Calculated properties

FePt2Mn [C2/m] / HSE06 hybrid DFT (remark: doubtful: the cell isn't fully relaxed) / calculated band gap 0.00 eV
BeCdZn2Se4 [R3m, rhombohedral] / revM06 / calculated band gap 3.69 eV
Cs2CaCl2I2 [I4/mmm, tetragonal], +1.5% uniaxial strain along [100] / HSE06 hybrid DFT / calculated band gap 5.37 eV
CsRbTl2Hg2S4 [P2], -0.5% biaxial strain in the (001) plane / GGA-PBEsol / calculated band gap 1.36 eV